Simulation summary

NbHfSi<sub>2</sub>O<sub>8</sub> in P2, #3 (-3.6% [100] uniaxial strain) was studied in PET-OMAD-S (machine-learned potential), where its volume equals 10.5 Å³ per atom.